Simulation summary

* Co [P63/mmc, no. 194], brittle cleavage along a (0001) sheet of Ca solutes occupying Co lattice sites, 4.78 Ca atoms/nm² (1 per 4 primitive surface cells), charge-neutral supercell, cleaved between atomic layers 1.98 Å apart: PBEsol (remark: not checked against measurements) change in the work of rigid separation from the pure host value, per calcium atom -1.13 eV, critical cleavage stress σc for rigid separation 28.4 GPa, peak traction change Δσ_max/σ_max,0 relative to the pure crystal -21.9 %